Calculated properties

cubic BN (F-43m) containing 2.7×10²¹ cm⁻³ substitutional Se on N sites (3.12% site fraction) (periodic array of neutral dopants, at the undoped r2SCAN lattice, no spin-orbit coupling) was studied in LAK on r²SCAN geometries (remark: not checked against measurements; the Fermi level is uncertain), where its Fermi energy EF above the conduction-band minimum (CBM) equals 0.611 eV.
ZnO (space group P63mc) doped with 2.6×10²¹ cm⁻³ V (6.25% of the Zn sublattice) (periodic array of neutral dopants, at the undoped r2SCAN lattice, no spin-orbit coupling) was studied in TASK on r²SCAN geometries (remark: not checked against measurements; dopant states pin the Fermi level, so the carrier count is an estimate), where its EF relative to the CB edge (undoped host, rigid bands, equal number of added electrons) equals 1.475 eV and its density of states at EF with the host bands unperturbed and EF shifted to give the same electron concentration equals 2.7e+21 per eV per cm³.
cubic SrTiO3 (Pm-3m) containing 2.1×10²¹ cm⁻³ substitutional Sb on Ti sites (12.5% site fraction) (periodic array of neutral dopants, at the undoped r2SCAN lattice, no spin-orbit coupling) was studied in LAK on r²SCAN geometries (remark: not checked against measurements; forms that distort the whole host were lower), where its EF relative to the CB edge (undoped host, rigid bands, equal number of added electrons) equals 0.214 eV and its density of states at EF with the host bands unperturbed and EF shifted to give the same electron concentration equals 1.7e+22 per eV per cm³.
Within LAK on r²SCAN+rVV10 geometries, HfS2:Br (space group P-3m1) with Br substituting 5.56% of S, [Br_S] = 1.7×10²¹ cm⁻³ (bulk layered crystal, periodic array of neutral dopants, at the undoped r2SCAN+rVV10 lattice, no spin-orbit coupling) (remark: not checked against measurements) is found to have a Fermi level relative to the conduction band minimum of the undoped host at the same electron concentration with a jellium background of 0.179 eV.
Zn-site-doped InGaZnO4 (R3m, Sn/(Sn + Zn) = 6.25 at.%, N_Sn = 7.7×10²⁰ cm⁻³) (crystal with Ga and Zn in separate layers, periodic array of neutral dopants, at the undoped r2SCAN lattice, no spin-orbit coupling) was studied in r2SCAN (remark: not checked against measurements), where its Fermi level relative to the conduction band minimum of the undoped host at the same electron concentration with a jellium background equals 1.423 eV.
Within LAK on r²SCAN geometries, Zn2SnO4 (P4122) with H replacing 3.12% of the O atoms, i.e. 1.5×10²¹ H atoms per cm³ (periodic array of neutral dopants, site beside 3 Zn and 1 Sn, at the undoped r2SCAN lattice, site symmetry 1, no spin-orbit coupling) (remark: not checked against measurements) is found to have an EF relative to the CB edge (undoped host, rigid bands, equal number of added electrons) of 1.361 eV and a density of states at EF with the host bands unperturbed and EF shifted to give the same electron concentration of 2.2e+21 per eV per cm³.
Within HSE06 on r²SCAN geometries, GaAlAs2 (P-4m2) at a substitutional Se doping level of 1.4×10²¹/cm³ (6.25% of As positions) (ordered alloy, periodic array of neutral dopants, at the undoped r2SCAN lattice, no spin-orbit coupling) (remark: not checked against measurements; the sampled k-points may miss some valleys) is found to have a Fermi energy EF above the conduction-band minimum (CBM) of 0.494 eV.
F-43m AlAs containing 6.8×10²⁰ cm⁻³ of Se_As defects (3.12% of As sites) (periodic array of neutral dopants, at the undoped r2SCAN lattice, no spin-orbit coupling) was studied in LAK on r²SCAN geometries (remark: not checked against measurements), where its Fermi level relative to the conduction band minimum of the undoped host at the same electron concentration with a jellium background equals 0.300 eV.
Within r2SCAN, cubic BN (F-43m) containing 1.3×10²¹ cm⁻³ substitutional S on N sites (1.56% site fraction) (periodic array of neutral dopants, at the undoped r2SCAN lattice, no spin-orbit coupling) (remark: not checked against measurements) is found to have a Fermi energy EF above the conduction-band minimum (CBM) of 0.460 eV.
P4̅m2 InAlP2 with Se at 6.8×10²⁰ cm⁻³ on 3.12% of P sites (ordered alloy, periodic array of neutral dopants, at the undoped r2SCAN lattice, no spin-orbit coupling) was studied in LAK on r²SCAN geometries (remark: not checked against measurements; the sampled k-points may miss some valleys), where its Fermi level relative to the conduction band minimum of the undoped host at the same electron concentration with a jellium background equals 0.247 eV.
R3m-phase InGaZnO4 doped on the Zn site at B/(B + Zn) = 11.1 at.% (1.4×10²¹ B atoms/cm³) (crystal with Ga and Zn in separate layers, periodic array of neutral dopants, at the undoped r2SCAN lattice, site symmetry m, no spin-orbit coupling) was studied in LAK on r²SCAN geometries (remark: not checked against measurements; another form is close in energy, and other methods may prefer it), where its Fermi energy EF above the conduction-band minimum (CBM) equals 1.293 eV.
Zn2SnO4 (P4122) with Ce replacing 6.25% of the Zn atoms, i.e. 1.5×10²¹ Ce atoms per cm³ (periodic array of neutral dopants, site beside 4 O, at the undoped r2SCAN lattice, site symmetry 2, no spin-orbit coupling) was studied in TASK on r²SCAN geometries (remark: not checked against measurements), where its Fermi level relative to the conduction band minimum of the undoped host at the same electron concentration with a jellium background equals 1.301 eV.
In2O3 (Ia-3) doped with chlorine to 4.8×10²⁰ cm⁻³ (1.04% of the oxygen sites) (periodic array of neutral dopants, at the undoped r2SCAN lattice, no spin-orbit coupling) was studied in LAK on r²SCAN geometries (remark: not checked against measurements), where its Fermi level relative to the conduction band minimum of the undoped host at the same electron concentration with a jellium background equals 0.814 eV.
Within r2SCAN, cubic SrTiO3 (Pm-3m) containing 2.1×10²¹ cm⁻³ substitutional Y on Sr sites (12.5% site fraction) (periodic array of neutral dopants, at the undoped r2SCAN lattice, no spin-orbit coupling) (remark: not checked against measurements; forms that distort the whole host were lower) is found to have a Fermi level relative to the conduction band minimum of the undoped host at the same electron concentration with a jellium background of 0.227 eV.
Zn-site-doped InGaZnO4 (R3m, Sc/(Sc + Zn) = 6.25 at.%, N_Sc = 7.7×10²⁰ cm⁻³) (crystal with Ga and Zn in separate layers, periodic array of neutral dopants, at the undoped r2SCAN lattice, no spin-orbit coupling) was studied in LAK on r²SCAN geometries (remark: not checked against measurements), where its EF relative to the CB edge (undoped host, rigid bands, equal number of added electrons) equals 0.971 eV and its density of states at EF with the host bands unperturbed and EF shifted to give the same electron concentration equals 1.5e+21 per eV per cm³.
Within TASK on r²SCAN geometries, F-43m GaP containing 7.7×10²⁰ cm⁻³ of S_P defects (3.12% of P sites) (periodic array of neutral dopants, at the undoped r2SCAN lattice, no spin-orbit coupling) (remark: not checked against measurements; the sampled k-points may miss some valleys) is found to have a Fermi energy EF above the conduction-band minimum (CBM) of 0.230 eV.
R3m-phase InGaZnO4 doped on the Zn site at Ti/(Ti + Zn) = 25 at.% (3.1×10²¹ Ti atoms/cm³) (crystal with Ga and Zn in separate layers, periodic array of neutral dopants, at the undoped r2SCAN lattice, site symmetry m, no spin-orbit coupling) was studied in r2SCAN (remark: not checked against measurements; another form is close in energy, and other methods may prefer it), where its Fermi level relative to the conduction band minimum of the undoped host at the same electron concentration with a jellium background equals 1.997 eV.
R3m-phase InGaZnO4 doped on the Zn site at Sc/(Sc + Zn) = 11.1 at.% (1.4×10²¹ Sc atoms/cm³) (crystal with Ga and Zn in separate layers, periodic array of neutral dopants, at the undoped r2SCAN lattice, no spin-orbit coupling) was studied in LAK on r²SCAN geometries (remark: not checked against measurements), where its Fermi energy EF above the conduction-band minimum (CBM) equals 1.278 eV.
Within LAK on r²SCAN geometries, AlP (F-43m) with Se on 1.56% of the P sites (3.8×10²⁰ cm⁻³) (periodic array of neutral dopants, at the undoped r2SCAN lattice, no spin-orbit coupling) (remark: not checked against measurements) is found to have a Fermi level relative to the conduction band minimum of the undoped host at the same electron concentration with a jellium background of 0.214 eV.
Within HSE06 on r²SCAN geometries, F-43m ZnSe containing 6.9×10²⁰ cm⁻³ of I_Se defects (3.12% of Se sites) (periodic array of neutral dopants, at the undoped r2SCAN lattice, no spin-orbit coupling) (remark: not checked against measurements) is found to have an EF relative to the CB edge (undoped host, rigid bands, equal number of added electrons) of 1.194 eV and a density of states at EF with the host bands unperturbed and EF shifted to give the same electron concentration of 1.7e+21 per eV per cm³.
Se-doped GaAlAs2 (P-4m2, 3.12% of As sites substituted, 6.8×10²⁰ cm⁻³) (ordered alloy, periodic array of neutral dopants, at the undoped r2SCAN lattice, no spin-orbit coupling) was studied in LAK on r²SCAN geometries (remark: not checked against measurements; the sampled k-points may miss some valleys), where its Fermi level relative to the conduction band minimum of the undoped host at the same electron concentration with a jellium background equals 0.388 eV.
Within LAK on r²SCAN geometries, F-43m ZnTe containing 2.8×10²⁰ cm⁻³ of Cl_Te defects (1.56% of Te sites) (periodic array of neutral dopants, at the undoped r2SCAN+rVV10 lattice, no spin-orbit coupling) (remark: not checked against measurements) is found to have an EF relative to the CB edge (undoped host, rigid bands, equal number of added electrons) of 0.395 eV and a density of states at EF with the host bands unperturbed and EF shifted to give the same electron concentration of 2.6e+21 per eV per cm³.
Within r2SCAN, F-43m BAs containing 5.7×10²⁰ cm⁻³ of Se_As defects (1.56% of As sites) (periodic array of neutral dopants, at the undoped r2SCAN lattice, no spin-orbit coupling) (remark: not checked against measurements) is found to have an EF relative to the CB edge (undoped host, rigid bands, equal number of added electrons) of 0.199 eV and a density of states at EF with the host bands unperturbed and EF shifted to give the same electron concentration of 4.6e+21 per eV per cm³.
Within TASK on r²SCAN geometries, ZnO:Y (P6_3mc, N_Y = 5.9×10²⁰ cm⁻³, substitutional on 1.39% of the Zn sublattice) (periodic array of neutral dopants, at the undoped r2SCAN lattice, no spin-orbit coupling) (remark: not checked against measurements) is found to have a Fermi energy EF above the conduction-band minimum (CBM) of 0.781 eV.